DFT results

GGA-PBEsol run on body-centered cubic Au(111), 8.4 Å film finished: density of states within about 0.2 eV of the Fermi energy = 0.376 states/eV per atom
r2SCAN meta-GGA run on Mo1 P1, (10-10) surface slab, about 14 Å thick, with As for the outermost P finished: density of states within about 0.2 eV of the Fermi energy = 0.461 states/eV per atom
PW91 run on Ge2 Si2 W1 Zr1 in Amm2 finished: density of states within about 0.2 eV of the Fermi energy = 0.366 states/eV per atom
DFT-LDA run on TiSTe in P3m1, sheet, 1 layer finished: density of states within about 0.2 eV of the Fermi energy = 0.459 states/eV per atom
DFT-LDA run on Mo1 N2 Ti1(10-10) in P-3m1, 7.4 Å film finished: density of states within about 0.2 eV of the Fermi energy = 0.579 states/eV per atom
GGA-PBE run on FeB-type TiSi(001), 9.8 Å film finished: density of states within about 0.2 eV of the Fermi energy = 0.822 states/eV per atom
GGA-PBEsol run on Ge1 Si1 Ti2(010) in C2/m, 5.5 Å film finished: density of states within about 0.2 eV of the Fermi energy = 0.925 states/eV per atom
GGA-PBEsol run on Fe1 Ni3(100) in I4/mmm, 5.2 Å film finished: density of states within about 0.2 eV of the Fermi energy = 1.165 states/eV per atom, DOS spin polarization near E_F = -72.10 %, maximum local spin moment = 2.974 μB